First-principles data

Crystal  Symmetry  Case  Method  Remark  Result
orthorhombic Pt₂Cu₅Ge  Pbam, No. 55  Pd_Pt center, 1/8 substitution  hybrid DFT (HSE06)  -  density of states within about 0.4 eV of the Fermi energy 0.243 states/eV per atom
PtSSe  Cm  I substituting for Se (site 3 of 4), 12.5% I  rVV10  -  density of states within about 0.4 eV of the Fermi energy 0.311 states/eV per atom
hexagonal ordered Sn₀.₅Ge₀.₂₅Si₀.₂₅  P6₃mc, No. 186  neutral Si_Sn center (next to 1 Si and 3 Sn), supercell size: 32 atoms  DFT (LDA)  -  density of states within about 0.4 eV of the Fermi energy 0.229 states/eV per atom
hexagonal YPdSn  P-62m, No. 189  Zr_Y center, doped with 11.1% zirconium  mBEEF  -  density of states within about 0.4 eV of the Fermi energy 0.368 states/eV per atom
trigonal Pd₃Au₄AgSn₈  P-3m1, No. 164  Sb_Sn center (site 4 of 4), 1/24 substitution  BEEF-vdW  -  density of states within about 0.4 eV of the Fermi energy 0.363 states/eV per atom
TiC  P63/mmc  -  MS-PBEl  -  density of states within about 0.4 eV of the Fermi energy 0.229 states/eV per atom
triclinic Y₃CuAl₃  P-1, No. 2  neutral Cu_Al center (next to 3 Cu), supercell size: 28 atoms  DFT-PBEsol  -  density of states within about 0.4 eV of the Fermi energy 0.901 states/eV per atom
TiCuAl6  Cmmm  -  DFT-PBEsol  -  density of states within about 0.4 eV of the Fermi energy 0.363 states/eV per atom
ScZr3Co8  R3m  -  MS-PBEl  -  density of states within about 0.4 eV of the Fermi energy 1.206 states/eV per atom
tetragonal SrPdSi₃  I4mm, No. 107  As_Si center (5-fold site), 1/27 substitution  r²SCAN+SOC  -  density of states within about 0.4 eV of the Fermi energy 0.309 states/eV per atom
orthorhombic SrRh₂SiGe  Cmme, No. 67  As_Si center, 1/6 substitution  DFT-PBEsol  -  density of states within about 0.4 eV of the Fermi energy 0.539 states/eV per atom
trigonal IrSn  P-3m1, No. 164  -  optB88-vdW  -  density of states within about 0.4 eV of the Fermi energy 0.427 states/eV per atom
RuFeCoGa  F-43m  Zn substituting for Co, 25% Zn  DFT (r2SCAN)  -  density of states within about 0.4 eV of the Fermi energy 0.365 states/eV per atom; spin polarisation of the electronic states near the Fermi level 1.19 %; M_tot per cell 17.76 μB; maximum spin magnetic moment on a single atom 3.041 μB
tetragonal Y₂IrPt₃Al₄  P-4m2, No. 115  -  vdW-DF-cx  -  density of states within about 0.4 eV of the Fermi energy 0.548 states/eV per atom
Co6Al5CdSi3  P31m  far pair  hybrid DFT (HSE06)  -  density of states within about 0.4 eV of the Fermi energy 0.423 states/eV per atom
orthorhombic Sc₃CP  Cmcm, No. 63  F_C center, 1/6 substitution  DFT (r2SCAN)  doubtful: the average over energy may be far from the value at the Fermi level itself, and can even change the other way  density of states within about 0.4 eV of the Fermi energy 0.674 states/eV per atom
CaMgHg2Al2  C2/m  -  DFT (r2SCAN)  -  density of states within about 0.4 eV of the Fermi energy 0.326 states/eV per atom
trigonal Pt₂Cu  P3m1, No. 156  Mn_Cu center (next to 3 Cu and 9 Pt), 1/12 substitution  DFT (r2SCAN)  -  density of states within about 0.4 eV of the Fermi energy 0.749 states/eV per atom; spin polarisation of the electronic states near the Fermi level 0.06 %; M_tot per cell 4.507 μB; maximum spin magnetic moment on a single atom 4.202 μB
trigonal Ta₅Al₃C  P-31m, No. 162  -  BEEF-vdW  -  density of states within about 0.4 eV of the Fermi energy 0.413 states/eV per atom
In3GeO6  Cmc21  -  DFT-PBEsol  -  density of states within about 0.4 eV of the Fermi energy 0.111 states/eV per atom
1T-ZrTe₂  -  Mg_Zr center, 1/9 substitution  OFR2  doubtful  density of states within about 0.4 eV of the Fermi energy 0.294 states/eV per atom
rhombohedral Sc₂Pt₃Al  R-3m, No. 166  Hf_Sc center, doped with 25% hafnium  r²SCAN+D3(BJ)  -  density of states within about 0.4 eV of the Fermi energy 0.516 states/eV per atom
tetragonal USiS  P4/nmm, No. 129  neutral V_Si center, supercell size: 24 atoms  DFT-PBEsol  -  density of states within about 0.4 eV of the Fermi energy 1.732 states/eV per atom; spin polarisation of the electronic states near the Fermi level 51.11 %; M_tot per cell 13.69 μB; maximum spin magnetic moment on a single atom 1.444 μB
orthorhombic IrCo₂Al₄  Cmmm, No. 65  -  hybrid DFT (HSE06)  -  density of states within about 0.4 eV of the Fermi energy 0.299 states/eV per atom; G_Hill 97.24 GPa; Young's modulus (Voigt–Reuss–Hill average) 247.1 GPa; Poisson's ratio (Voigt–Reuss–Hill average) 0.271; polycrystalline longitudinal sound velocity 6.446 km s⁻¹; vt (polycrystal) 3.615 km s⁻¹